DFT results

With DFT (r2SCAN), we obtain for trigonal intermetallic Au7Zn2Al (P3m1, No. 156) a d_NN(Au–Zn) of 2.54 Å, a d_NN(Au–Al) of 2.59 Å and a closest Au–Au contact distance of 2.81 Å.
With DFT (r2SCAN), we obtain for trigonal iron zinc antimonide FeZnSb2 (P-3m1, No. 164) a d_NN(Fe–Zn) of 2.59 Å and a d_NN(Fe–Sb) of 2.72 Å.
With r2SCAN+rVV10, we obtain for MgCd5Cl12 (C2/m) a d_NN(Mg–Cl) of 2.52 Å and a d_NN(Cd–Cl) of 2.63 Å.
With DFT (r2SCAN), we obtain for hexagonal intermetallic UOs2 (P63/mmc, No. 194) a closest Os–Os contact distance of 2.61 Å and a d_NN(U–Os) of 3.09 Å.
With r2SCAN+rVV10, we obtain for orthorhombic K2OsCOBr5 (Pnma, No. 62) a d_NN(C–O) of 1.15 Å, a d_NN(Os–C) of 1.82 Å, a d_NN(Os–Br) of 2.50 Å and a d_NN(K–Br) of 3.42 Å.
With r2SCAN+rVV10, we obtain for rhombohedral MgGeBr4 (R-3m, No. 166) a d_NN(Mg–Br) of 2.69 Å and a d_NN(Ge–Br) of 2.80 Å.
With DFT (r2SCAN), we obtain for tetragonal intermetallic VMn2Rh (P4/mmm, No. 123) a d_NN(Mn–Rh) of 2.61 Å and a d_NN(V–Mn) of 2.61 Å.
Calculations on rhombohedral Y8SnAs3Te4 (R-3m, No. 166) with r2SCAN+rVV10 yield a d_NN(Y–As) of 2.89 Å, a d_NN(Y–Sn) of 2.96 Å and a d_NN(Y–Te) of 3.08 Å.